Computed values

Compound; Space group; Theory; Result
KTlCu2Cl4; I222; r2SCAN with spin–orbit coupling; "hole-band spin splitting 0.00 meV; conduction-band spin splitting 250 meV; spin-splitting coefficient α for conduction electrons 1.2 eV Å"
LiBaHf2F11; I4/m; r2SCAN with spin–orbit coupling; "hole-band spin splitting 0.00 meV; coefficient α of the SOC-induced valence-band spin splitting 0.00 eV Å; conduction-band spin splitting 0.00 meV; spin-splitting coefficient α for conduction electrons 0.00 eV Å"
Na2LaYF8; I-4m2; r2SCAN with spin–orbit coupling; "hole-band spin splitting 0.00 meV; conduction-band spin splitting 5 meV"
Rb4TiO4; P-1; r2SCAN with spin–orbit coupling; "hole-band spin splitting 0.00 meV; coefficient α of the SOC-induced valence-band spin splitting 0.00 eV Å; conduction-band spin splitting 0.00 meV; spin-splitting coefficient α for conduction electrons 0.00 eV Å"
C7H14NNaO9P2; P-1; r2SCAN with spin–orbit coupling; "hole-band spin splitting 0.00 meV; coefficient α of the SOC-induced valence-band spin splitting 0.00 eV Å; conduction-band spin splitting 0.00 meV; spin-splitting coefficient α for conduction electrons 0.00 eV Å"
RbHfSe3; C2/m; r2SCAN with spin–orbit coupling; "hole-band spin splitting 0.00 meV; coefficient α of the SOC-induced valence-band spin splitting 0.00 eV Å; conduction-band spin splitting 0.00 meV; spin-splitting coefficient α for conduction electrons 0.00 eV Å"
RbLu(SeO4)2; P-3; r2SCAN with spin–orbit coupling; "hole-band spin splitting 0.00 meV; coefficient α of the SOC-induced valence-band spin splitting 0.00 eV Å; conduction-band spin splitting 0.00 meV; spin-splitting coefficient α for conduction electrons 0.00 eV Å"
RbK5I6; C2/m; r2SCAN with spin–orbit coupling; "hole-band spin splitting 0.00 meV; coefficient α of the SOC-induced valence-band spin splitting 0.00 eV Å; conduction-band spin splitting 0.00 meV; spin-splitting coefficient α for conduction electrons 0.00 eV Å"
C18H10N4; C2/c; r2SCAN with spin–orbit coupling; "hole-band spin splitting 0.00 meV; coefficient α of the SOC-induced valence-band spin splitting 0.00 eV Å; conduction-band spin splitting 0.00 meV; spin-splitting coefficient α for conduction electrons 0.00 eV Å"
Ca2(PO4)Cl; Pbcm; r2SCAN with spin–orbit coupling; "hole-band spin splitting 0.00 meV; coefficient α of the SOC-induced valence-band spin splitting 0.00 eV Å; conduction-band spin splitting 0.00 meV; spin-splitting coefficient α for conduction electrons 0.00 eV Å"
CsRbRe2O8; R-3m; r2SCAN with spin–orbit coupling; "hole-band spin splitting 0.00 meV; coefficient α of the SOC-induced valence-band spin splitting 0.00 eV Å; conduction-band spin splitting 0.00 meV; spin-splitting coefficient α for conduction electrons 0.00 eV Å"
C4H8N2O2S; P-1; r2SCAN with spin–orbit coupling; "hole-band spin splitting 0.00 meV; coefficient α of the SOC-induced valence-band spin splitting 0.00 eV Å; conduction-band spin splitting 0.00 meV; spin-splitting coefficient α for conduction electrons 0.00 eV Å"